With r2SCAN meta-GGA, we obtain for Y3O4 (space group P21/c) a V/N of 16.3 Å3/atom.

Calculations on orthorhombic FeCrZr (space group Cmcm) with r2SCAN meta-GGA yield a V/N of 15.8 Å3/atom.